Calculated properties

crystal, space group, case, functional, surface energy [J/m²]
Ag₃Ge₂Si₃P₆, I-43m, (110) facet, DFT-r2SCAN, 1.08